{"formula": "B2 Ba1 Ir3", "sg": "P6/mmm", "xc": "a learned potential, on a structure that the potential relaxed and DFT didn't", "V_MLIP (MLIP-relaxed geometry, not DFT-relaxed) [Å³/atom]": 14.06, "MLFF formation energy E_form of the MLFF-optimised structure without DFT re-optimisation [eV atom⁻¹]": -0.380, "energy relative to competing phases from a machine-learning potential, on a geometry optimized with the potential but not with DFT [meV atom⁻¹]": 43}
{"formula": "O6 Pb1 Si1 Te1", "sg": "P312", "xc": "r2SCAN+rVV10", "magnetic moment per atom [μ_B/atom]": 0.00}